crystal; symmetry; functional; total magnetic moment per atom [μB/atom]
Cu3Si3B2; R-3m; r2SCAN; 0.00
Fe11V8O30; P-1; r²SCAN+U; 0.53
Y2RuO5; C2/c; r2SCAN; 0.00
Be3WMo2N6; Cm; r2SCAN; 0.00